Calculated properties

Q: What does r2SCAN meta-GGA give for Cl on O's site next to Si on Zr's site in monoclinic ZrO2 (P21/c) (charge +1, on the O site with 3 Zr at 2.05 to 2.16 Å) (remark: such values missed their lab check)?
A: The initial-state O 1s binding-energy shift from the perfect crystal (one atom 3.3 Å from the defect's centre) is 0.23 eV, the initial-state O 1s binding-energy shift from the perfect crystal (one atom 3.6 Å from the defect's centre) is 0.11 eV, the initial-state O 1s binding-energy shift from the perfect crystal (one atom 3.9 Å from the defect's centre) is 0.22 eV, the initial-state O 1s binding-energy shift from the perfect crystal (one atom 4.0 Å from the defect's centre) is 0.16 eV, the initial-state O 1s binding-energy shift from the perfect crystal (one atom 4.2 Å from the defect's centre) is 0.34 eV and the initial-state O 1s binding-energy shift from the perfect crystal (one atom 5.1 Å from the defect's centre) is 0.31 eV.

Q: What does binary-encounter-Bethe (BEB) theory on G0W0 levels//ωB97X-D3(BJ) give for gaseous V(NEtMe)2 (name: bis(ethylmethylamido)vanadium) (remark: not checked against measurements)?
A: The peak total electron-impact ionization cross section is 28.9 Å² and the electron energy at the peak of the ionization cross section is 73 eV.